First-principles data

Calculations on a single W adatom on Cu(110) under 3% of biaxial compression with transition-state theory on r2SCAN+rVV10 (remark: not checked against measurements; the adatom is metastable, as it's lower once it enters or rearranges the surface; the adatom is partly embedded, or the surface buckles under it; the prefactor is assumed, and may be tenfold off) yield a rate per path of exchange with a surface atom (25 °C) of 2.7e+10 s⁻¹, a rate per path of exchange with a surface atom (100 °C) of 8.1e+10 s⁻¹ and a rate per path of exchange with a surface atom (250 °C) of 2.8e+11 s⁻¹.